HSE06 ΔSCF on r2SCAN+rVV10 geometries predicts that a C atom (in a molecule with no bond to the surface; bonded to 3 H and C; one of 2 alike) of intact adsorbed SiH3(NEt2) on α-cristobalite SiO2(101) with 4.9 Q³ silanols/nm² (coverage = 0.61/nm2) (remark: not checked against measurements) has a core-level C 1s binding-energy shift (relative to C bonded to 3 H and C in gaseous SiH3(NEt2)) of -0.11 eV.